Calculated properties

[rev-vdW-DF2//r2SCAN+rVV10] propene adsorbed on α-cristobalite SiO2(101) with 4.9 single silanols per nm², molecular adsorption, coverage 0.61 nm⁻² (remark: the same calculation in r2SCAN+rVV10 missed its lab check): adsorption energy E_ads (negative = exothermic) = -0.41 eV